crystal; symmetry; system; method; remark; result
cuprite (red copper oxide); -; complex formed by a substitutional Cl impurity at the O site and a substitutional Cl impurity at the O site, charge -2, atom: Cu with 1 O at 2.09 Å and 6 Cu at 2.41 to 2.69 Å, bonded to the defect's own Cu; r2SCAN ΔSCF; such values missed their lab check, which had only other elements; "Cu 2p binding energy shift with respect to the pristine bulk -1.12 eV; Cu 2p initial-state CLS vs. defect-free bulk -1.08 eV; screening contribution to the Cu 2p binding-energy shift with respect to the pristine crystal -0.04 eV"
amorphous Ga-Zn oxide (Ga:Zn = 1:5); -; "O atom (bonded to 4 Zn; 2.93 Å from the defect) at interstitial H (charge -1; as a hydroxyl; nearest metals Zn at 2.4 Å, Zn at 2.5 Å, Zn at 2.5 Å, Zn at 2.8 Å and Zn at 3.1 Å)"; DFT-r2SCAN; "not checked against measurements; a learned potential made the glass; it may ionize in a larger cell; metals trap two of the electrons, and in HSE06 such forms are almost never as stable as charge +1; without the cell's charged background, about 0.2 eV higher per unit of positive charge; with the core hole its sign may differ"; "O 1s binding energy shift in the initial-state approximation, relative to the O mean in the pristine film 0.44 eV; initial-state chemical shift of the O 1s XPS binding energy from the same atom's defect-free value -0.23 eV"
GaSb (gallium(III) antimonide); -; substitutional Ti impurity at the Ga site, net spin 1 μB at charge 0 and 2 μB at charge -1; DFT-r2SCAN; "from an extrapolated curve; such barriers missed their lab check, and real ones can be far lower"; classical thermal barrier for hole capture from the 1D configuration-coordinate model, starting charge state -1 0.74 eV
*AlH3I + *Cu → *AlH2I + *CuH on CuAl2(101) (θ phase, Al/Cu-terminated); -; -; optB88-vdW//rev-vdW-DF2; this method puts whole depositions too far uphill; ΔEr (each adsorbed species calculated separately) -0.14 eV
wurtzite GaN; P63mc; As on N's site next to B on Ga's site, net spin 0 μB at charge +2 and 1 μB at charge +1; DFT-r2SCAN; "one charge would lose its carrier to a band; this method missed its lab check"; "(2+/1+) double donor level above the valence band -0.20 eV; (2+/1+) double donor level below the conduction band 2.57 eV"
indium gallium oxide (amorphous, 1 In per 2 Ga); -; "O atom (bonded to 1 In and 2 Ga; 3.02 Å from the defect) at interstitial H (charge +1; as a hydroxyl; nearest metals Ga at 2.5 Å, Ga at 2.7 Å, Ga at 2.7 Å, In at 2.7 Å and Ga at 3.3 Å)"; HSE06 on r2SCAN geometries; "such values missed their lab check; a learned potential made the glass"; ¹⁷O quadrupolar coupling constant C_Q 3.90 MHz
α-cristobalite SiO2(101) surface with 4.9 single silanols/nm²; -; "etch step (*NH)(*O)2SiF + HF(g) + H2O(g) → (*NH)(*O)SiF2 + *OH + H2O(g) (HF breaking the Si-O back bond, with H2O as the proton's relay; NH in place of one of the site's O neighbours), 1.63 nm² cell"; transition-state theory on HSE06-D3(BJ)//r2SCAN+rVV10 with a CCSD(T) cluster correction; "r2SCAN+rVV10 missed its lab check on barriers; the products lie above the transition state; this method's largest rise lies between other states"; "log₁₀ of the surface reaction rate constant k (s⁻¹) from the adsorbed state at 25 °C -11.2; log₁₀ of the surface reaction rate constant k (s⁻¹) from the adsorbed state at 250 °C -1.5; log₁₀ of the surface reaction rate constant k (s⁻¹) from the adsorbed state at 600 °C 3.7"
reconstructed amorphous Al2O3 with OH, plus 3.6 HCl per nm²; -; recoil ejection of Cl from the surface, kick along the outward normal to the Cl atom, which has no covalent bonds to the surface and is outermost, 1.11 nm² cell at 0 K; PBEsol on r2SCAN geometries; "not checked against measurements; it's an ion on the surface but leaves neutral, so this includes moving an electron; a learned potential made the glass"; energy to remove a neutral Cl atom to infinity without relaxation 5.58 eV
clean c-TaN(100) with a distorted structure; -; "F atom (bonded to W, and to Ta of the surface; F-W 2.10 Å, F-surface Ta 2.13 Å; one of 4 alike) of intact adsorbed WF6, coverage 0.65 per nm²"; PBEsol ΔSCF on r2SCAN+rVV10 geometries; "its lab check passed, but had no case like this; the thin slab distorts; the surface is metastable, as it has a lower form; a lower magnetic state wasn't used; the slab is probably too thin, so it may be 0.4 eV off; a bond of the surface opens"; F 1s BE (vs. EF, one-point calibration to experiment) 685.32 eV
gaseous Fe(OH)(Me-amd); -; name: (N,N'-dimethylacetamidinato)(hydroxo)iron; G0W0@ωB97X-D3(BJ)//ωB97X-D3(BJ); not checked against measurements; "BE of occupied level 19 (levels counted from the highest, degeneracies grouped) 13.9 eV; BE of occupied level 20 (levels counted from the highest, degeneracies grouped) 14.1 eV; BE of occupied level 21 (levels counted from the highest, degeneracies grouped) 14.1 eV; BE of occupied level 22 (levels counted from the highest, degeneracies grouped) 14.5 eV; BE of occupied level 23 (levels counted from the highest, degeneracies grouped) 14.8 eV; BE of occupied level 24 (levels counted from the highest, degeneracies grouped) 15.2 eV"
bond scission in SiH3CH3* to give CH3* and SiH3* on Si-terminated CoSi2(111) with a pre-existing Co adlayer of 5.4 atoms per nm²; -; 1.12 nm² cell; rev-vdW-DF2; "this method missed its lab check on clean surfaces' barriers; the program warned about an electronic state; only an estimate, as no saddle converged"; reverse activation energy relative to the separately adsorbed products 1.18 eV
Ga at the fcc Al Σ5 (310)[001] symmetric tilt GB; -; one solute atom per 1.01 nm²; RPBE; only its sign in r2SCAN was checked against measurements; ΔW_sep per solute atom (Rice-Wang), as-cleaved solute site, negative for embrittlement -0.36 eV
m-zirconium(IV) oxide; -; complex formed by a substitutional C impurity at the O site and a substitutional Ga impurity at the Zr site, charge +3, on the O site with 3 Zr at 2.05 to 2.16 Å, atom: Ga with 1 C at 1.92 Å and 4 O at 1.92 to 2.00 Å, part of the defect; DFT-r2SCAN; -; ground-state Bader charge of Ga 1.81 e
CH3OH* → CH3O* + H* on Mo(110) precovered with 1.7 C6H6/nm²; -; 1.75 nm² cell; RPBE//rev-vdW-DF2; the clean surface's cell may differ in width; difference in gas-referenced transition-state energy between the covered and clean surfaces (covered − clean) 0.30 eV
W2C (tungsten hemicarbide); P-31m; Li diffusion by exchange with a vacancy, on W's site, paired with a vacancy of W; DFT-r2SCAN; not checked against measurements; impurity–vacancy binding energy (positive if attractive) 0.19 eV
interstitial B at the Σ5 (310)[001] symmetric tilt grain boundary in CsCl-type NiAl; -; one B atom per 0.52 nm² of boundary, pulled along its normal at 0 K with the lateral lattice held, 112-site bicrystal 5.7 Å across at its narrowest with boundaries 13 Å apart, strain counted from the clean bicrystal's length, tension positive; DFT-r2SCAN; -; "σnn(ε = 0%) -2.1 GPa; σnn(ε = 3%) 4.9 GPa; σnn(ε = 6%) 10.4 GPa; σnn(ε = 9%) 15.1 GPa; σnn(ε = 12%) 18.8 GPa; σnn(ε = 15%) 21.5 GPa"